Compound, System, Functional, Remark, Result
distorted cubic TaN(100) without adsorbates, "surface Ta atom (bonded to 5 N, and to N of the adsorbate; 0.5 Å below the adsorbate-free surface's top heavy atom) beside intact adsorbed N2, surface coverage 0.65 nm⁻²", RPBE ΔSCF on r2SCAN+rVV10 geometries, "its lab check passed, but had no case like this; the thin slab distorts; the surface is metastable, as it has a lower form; the slab is probably too thin, so it may be 0.4 eV off; its calibration, in a metal, may not carry over", BE(Ta 4f7/2) relative to the Fermi edge with single-line experimental calibration 23.68 eV
clean Ta(110), "surface Ta atom (bonded to 10 Ta, and to O of the adsorbate; 0.1 Å above the adsorbate-free surface's top heavy atom; one of 2 alike) beside intact adsorbed iPrOH, surface coverage 0.81 nm⁻²", RPBE ΔSCF on r2SCAN+rVV10 geometries, "at best metastable, as a reacted form is lower", BE(Ta 4f7/2) relative to the Fermi edge with single-line experimental calibration 22.06 eV; EB(Ta 4f7/2) − EB(substrate Ta 4f7/2) 0.49 eV